Crystal, Case, Functional, Remark, Cation layer 2–3 spacing change vs. bulk (layer 1 on the higher-E_vac side) [%], Cation layer 3–4 spacing change vs. bulk (layer 1 on the higher-E_vac side) [%]
free-standing (101) slab of tetragonal (P42/nmc) Hf0.5Zr0.5O2 with 5 cation layers, "orientation given in the axes of a 3.6 × 3.6 × 5.2 Å cell, Hf planes alternating with Zr planes, 3 HCl per surface, in-plane cell area 45 Å²", r²SCAN+rVV10, not checked against measurements; it may have no barrier to the lower form; sensitive to the arrangement of H; only metastable, 1.7, 1.2